Computed values

hybrid DFT (HSE06) run on Y2O2Se (I4/mmm) finished: theoretical band gap = 3.00 eV
DFT (r2SCAN) run on MnFeAl12 (Amm2) finished: theoretical band gap = 0.00 eV
hybrid DFT (HSE06) run on Zn2Ti3O8 (P3m1) finished: theoretical band gap = 4.63 eV
hybrid DFT (HSE06) run on Mg9In14GeS32 (R3m) finished: theoretical band gap = 0.97 eV
hybrid DFT (HSE06) run on CoPO4 (Cmcm) finished: theoretical band gap = 2.75 eV
r²SCAN+rVV10 run on Cs3C14 (P-1) finished: theoretical band gap = 0.00 eV
DD-RSH-CAM with spin-orbit coupling run on Pb3Zr2TiO12 (P2/c) finished: theoretical band gap = 2.45 eV
hybrid DFT (HSE06) run on YAsS (Pnma) finished: theoretical band gap = 0.00 eV
an optimally tuned hybrid with spin-orbit coupling run on tetragonal BaO2 (I4/mmm) finished: theoretical band gap = 5.24 eV
hybrid DFT (HSE06) run on Cd2Zn2PSe2Br (Pc) finished: theoretical band gap = 2.15 eV
hybrid DFT (HSE06) run on CaGaGeN3 (Cc) finished: theoretical band gap = 3.85 eV
r²SCAN+D4 run on GaTe (Cmc21) finished: theoretical band gap = 1.54 eV; vs experimental value: GaTe (layered, C2/m): band gap = 1.66 eV (300 K)